## Sc2NiSn (P21/m)
r²SCAN results
real part of the dielectric constant at a wavelength of 633 nm: -0.52
dielectric loss factor ε″ at 633 nm wavelength: 17

## Ag3 In2 Y4 (C2/m, no. 12)
r²SCAN results
real part of the dielectric constant at a wavelength of 633 nm: -1.8
dielectric loss factor ε″ at 633 nm wavelength: 18

## Ag1 Ga2 In8 (Immm, no. 71)
r²SCAN results
real part of the dielectric constant at a wavelength of 633 nm: -42
dielectric loss factor ε″ at 633 nm wavelength: 18

## Ga1 Rh9 W2 (P4/mmm, no. 123)
r²SCAN results
real part of the dielectric constant at a wavelength of 633 nm: 9.4
dielectric loss factor ε″ at 633 nm wavelength: 45

## B2 Ni5 Sc1 (Immm, no. 71)
r²SCAN results
real part of the dielectric constant at a wavelength of 633 nm: -9.5
dielectric loss factor ε″ at 633 nm wavelength: 23

## Hf3Zn2 (P4/mmm)
r²SCAN results
real part of the dielectric constant at a wavelength of 633 nm: 4.2
dielectric loss factor ε″ at 633 nm wavelength: 23

## Ag3 Ca1 Te3 (R-3, no. 148)
r²SCAN+rVV10 results
real part of the dielectric constant at a wavelength of 633 nm: 4.1
dielectric loss factor ε″ at 633 nm wavelength: 0.30

## B2 NiSi (Pm-3m)
r²SCAN results
real part of the dielectric constant at a wavelength of 633 nm: -16
dielectric loss factor ε″ at 633 nm wavelength: 21

## Nb3 Sn1 V8 (P3m1, no. 156)
r²SCAN results
real part of the dielectric constant at a wavelength of 633 nm: -0.56
dielectric loss factor ε″ at 633 nm wavelength: 30

## S1 Sc1 Ti1 (P4/nmm, no. 129)
r²SCAN results
real part of the dielectric constant at a wavelength of 633 nm: 4.8
dielectric loss factor ε″ at 633 nm wavelength: 12

## Au1 Lu1 Si1 (P-6m2, no. 187)
r²SCAN results
real part of the dielectric constant at a wavelength of 633 nm: 4.5
dielectric loss factor ε″ at 633 nm wavelength: 22

## Ir1 Ni1 V6 (Pm-3, no. 200)
r²SCAN results
real part of the dielectric constant at a wavelength of 633 nm: -10
dielectric loss factor ε″ at 633 nm wavelength: 37

## Ca1 Ge1 Sn2 (P4/mmm, no. 123)
r²SCAN results
real part of the dielectric constant at a wavelength of 633 nm: -29
dielectric loss factor ε″ at 633 nm wavelength: 22

## rutile MoO2 (P42/mnm)
r²SCAN+U results
real part of the dielectric constant at a wavelength of 633 nm: 0.35
dielectric loss factor ε″ at 633 nm wavelength: 3.4

## B4 Cl5 La4 (C2/m, no. 12)
r²SCAN results
real part of the dielectric constant at a wavelength of 633 nm: 7.1
dielectric loss factor ε″ at 633 nm wavelength: 2.6

## Cu2 Mg3 Y2 (C2/m, no. 12)
r²SCAN results
real part of the dielectric constant at a wavelength of 633 nm: -8.7
dielectric loss factor ε″ at 633 nm wavelength: 12